Computed values

HfTiGa4Al6 [#121]
functional: DFT-HSE06
remark: doubtful: the cell and its end members may not have kept one structure
ΔE_mix vs. P-4m2 HfGa2Al3 and P-4m2 TiGa2Al3: 6.450 meV atom⁻¹